We ran HSE on Nb5Pt2 [I4/mmm, #139] and found that its formation energy is -0.40 eV per atom. We ran HSE on WP [I41md] (remark: doubtful: it includes the strain energy of another functional's geometry) and found that its formation energy is -0.40 eV per atom. When Hf4Ta4MnFe7 [P-43m] is calculated with HSE (remark: doubtful: it includes the strain energy of another functional's geometry), the formation energy is 0.19 eV per atom. When CaGe2S3 [P-3m1, #164] is calculated with GGA-PBEsol, the formation energy is -0.88 eV per atom. When SrPdFeAs2 [F222, #22] is calculated with WC (remark: doubtful: it includes the strain energy of another functional's geometry), the formation energy is -0.65 eV per atom. When Eu3HgSTe3 [R3m, #160] is calculated with MACE-MPA-0 (machine-learned potential), the formation energy is -1.33 eV per atom. When ZrW2AlC2 [P6_3/mmc, #194] is calculated with DFT-LDA (remark: doubtful: it includes the strain energy of another functional's geometry), the formation energy is -0.38 eV per atom. When Ca2Co3PdGe2P2 [C2] is calculated with PET-OMat-S (machine-learned potential), the formation energy is -0.68 eV per atom.